| formula | space group | system | method | remark | average electron effective mass [m₀] |
|---|---|---|---|---|---|
| trigonal CaMg2PBi | P3m1 | +3.6% biaxial strain parallel to (11-20), zero out-of-plane strain | WC | doubtful: the gap is so narrow that the bands may be inverted | 0.09 |